Calculated properties

At the transition-state theory on r2SCAN+rVV10 (no better than guessing on published processes) level, the initial uptake of RuO4 after the inhibitor pyrrole (100 Pa; a layer with a one-molecule gap in each cell wherever it stays) on bare (100) face of TiN vs. amorphous SiO2 with 4.1 OH per nm² (p_precursor = 10 Pa) (remark: this method missed its lab check on sticking probabilities; first steps on ideal surfaces, not a film's selectivity; one patch of a glass that a learned potential made; the limits are for a further step that takes 1 s or no time; the slab has a lower form; this approach missed its lab check on selectivity; uptake on SiO2 is rough; uptake on TiN(100) may be too high) shows a lower bound on log₁₀(r_TiN(100)/r_SiO2) at 150 °C of 11.3, a lower bound on log₁₀(r_TiN(100)/r_SiO2) at 250 °C of 10.0, a lower bound on log₁₀(r_TiN(100)/r_SiO2) at 350 °C of 9.1, a log10 of the TiN(100)/SiO2 uptake rate ratio, upper limit, at 150 °C of 23.4, a log10 of the TiN(100)/SiO2 uptake rate ratio, upper limit, at 250 °C of 22.0 and a log10 of the TiN(100)/SiO2 uptake rate ratio, upper limit, at 350 °C of 21.1.